| Crystal | Symmetry | Method | Remark | Raman shift of the strongest line from 120 to 400 cm⁻¹ [cm^-1] |
|---|---|---|---|---|
| ordered Sr0.5Ca0.5O2 | No. 5 | r²SCAN | with a line 77% as strong at 272 cm⁻¹ | 302 |